According to r2SCAN meta-GGA, Sc$_{3}$SiC$_{4}$ [No. 71] has a bulk modulus of 189 GPa.
According to r2SCAN meta-GGA, NdZn [No. 221] has a bulk modulus of 57 GPa.
According to r2SCAN meta-GGA, ZrBeZn [No. 186] has a bulk modulus of 120 GPa.
According to r2SCAN meta-GGA, AuVS$_{2}$ [No. 166] has a bulk modulus of 76 GPa.
At the r2SCAN+rVV10 level, BaCaBe$_{4}$N$_{4}$ [No. 124] shows a bulk modulus of 111 GPa.
According to DFT (PBE), ScNiAl [No. 63] has a bulk modulus of 113 GPa.
According to r2SCAN meta-GGA, CaGaAl [No. 187] has a bulk modulus of 38 GPa.
At the r2SCAN+U level, Ra₂TiMoO₆ [I4/mmm, No. 139] shows a bulk modulus of 169 GPa.
At the r2SCAN meta-GGA level, perovskite RbUO$_{3}$ shows a bulk modulus of 145 GPa.
According to DFT (PBE), fluorite-type PtGa$_{2}$ [No. 225] has a bulk modulus of 109 GPa.
At the DFT (PBE) level, VNiB [No. 63] shows a bulk modulus of 241 GPa.
At the r2SCAN meta-GGA level, BaRe2B6 [Immm] shows a bulk modulus of 238 GPa.
At the DFT (PBE) level, La$_{2}$CuZn$_{5}$ [No. 38] shows a bulk modulus of 63 GPa.
According to r2SCAN meta-GGA, SrCdGe [No. 194] has a bulk modulus of 44 GPa.
At the r2SCAN meta-GGA level, NiRuAl2 [Fm-3m] shows a bulk modulus of 200 GPa.
At the r2SCAN meta-GGA level, TaW$_{4}$Ge$_{4}$ [No. 87] shows a bulk modulus of 169 GPa.
According to DFT (PBE), NbGa$_{5}$ [No. 139] has a bulk modulus of 95 GPa.
According to r2SCAN+rVV10, Ho$_{5}$O$_{5}$Br$_{3}$Cl$_{2}$ [No. 12] has a bulk modulus of 42 GPa.
According to DFT (PBE), T′-La$_{2}$PdO$_{4}$ [No. 139] has a bulk modulus of 125 GPa.
At the r2SCAN meta-GGA level, Rb$_{2}$Sn(BO$_{3}$)$_{2}$ [No. 166] shows a bulk modulus of 76 GPa.
According to r2SCAN meta-GGA, Ti3Ni3BeP2 [P-62m] has a bulk modulus of 194 GPa.
According to DFT (PBE), BaMg$_{2}$Pt [No. 63] has a bulk modulus of 36 GPa.
According to r2SCAN meta-GGA, BaMg$_{2}$Ge$_{2}$ [No. 139] has a bulk modulus of 48 GPa.
At the r2SCAN+U level, NiAs$_{2}$O$_{6}$ [No. 162] shows a bulk modulus of 175 GPa.